Calculated properties

Within PBEsol, selenium-substituted Zn$_{0.67}$Mg$_{0.33}$O in the wurtzite structure at an anion-site concentration of 4.17% (0 GPa, Zn$_{32}$Mg$_{16}$O$_{46}$Se$_2$ quasirandom supercell, single configuration) (remark: the same calculation in r2SCAN+rVV10 missed its lab check) is found to have an ε∞ (E ⊥ c) of 4.32 and a high-frequency dielectric constant parallel to the c axis of 4.43.
Nd-doped wurtzite GaN with Nd on 33.3% of cation sites (0 GPa, Ga$_{32}$Nd$_{16}$N$_{48}$ quasirandom supercell, single configuration) was studied in HSE06 (remark: the same calculation in r2SCAN+rVV10 missed its lab check), where its ε∞ (E ⊥ c) equals 6.07 and its high-frequency dielectric constant parallel to the c axis equals 6.07.
wurtzite ZnO with Zr on 2.08% of the cation sites and compensating vacancies on 2.08% of the cation sites (stress-free, one quasi-random Zn46ZrO48 cell) was studied in r2SCAN (remark: the same calculation in r2SCAN+rVV10 missed its lab check), where its ε∞ (E ⊥ c) equals 4.29 and its high-frequency dielectric constant parallel to the c axis equals 4.35.
arsenic-substituted GaN in the wurtzite structure at an anion-site concentration of 4.17% (Ga$_{48}$N$_{46}$As$_2$ supercell, zero stress) was studied in r2SCAN+rVV10 (remark: this method missed its lab check), where its ε∞ (E ⊥ c) equals 5.70 and its high-frequency dielectric constant parallel to the c axis equals 5.97.